Formula	Case	Functional	Remark	Result
bare (100) face of W	one impact of a neutral 8 eV He atom, incident at 90° to the surface plane, undeflected path 1.45 and 1.35 Å from W atoms at the top and 1.5 Å below it, respectively, target temperature 0 K, depth increasing inward from the highest host atom	r²SCAN molecular dynamics	one trajectory, not a mean	kinetic energy of the projectile (at 18.9 fs) 3.64 eV; kinetic energy of the projectile (at 24.3 fs) 2.06 eV; kinetic energy of the projectile (at 56.8 fs) 0.14 eV; kinetic energy of the projectile (at 87.4 fs) 2.70 eV; kinetic energy of the projectile (at 102.3 fs) 4.16 eV; kinetic energy of the projectile (at 111.4 fs) 4.25 eV
β-phase Si3N4 (0001) surface with areal densities of 6.0 NH2/nm² and 6.0 NH/nm²	band of the bend of NH bonded to two Si (mixed with the torsion of NH2 bonded to Si; the 4th highest in wavenumber of 4 such; one mode per cell) at the reacting site before the step N-HfCl3* + NH3 → N-HfCl2(NH2)* + HCl (earlier: HfCl4 binds at N-H and loses Cl as HCl), computational cell 1.5 nm² in area	rev-vdW-DF2	not checked against measurements	infrared intensity (per cell, field normal to the surface) 0.4 km/mol